First-principles data

Within r2SCAN + defect scattering theory, Al$_{2}$Ca (Fd$\bar{3}$m) (remark: not checked against measurements; this defect holds the excess only below a site fraction of about 3e-08 at 400 °C) is found to have a residual resistivity per at.% excess Ca in the dilute limit, with Al vacancies as the compensating defect of 50.4 μΩ-cm.